Computed values

| compound | symmetry | functional | bulk modulus B [GPa] |
|---|---|---|---|
| rhombohedral Al5 In2 P7 | R3m | PET-MAD-S 1.6 (machine-learned potential) | 75 |
| orthorhombic Al1 B1 In1 P3 | Pmn21 | PBEsol | 91 |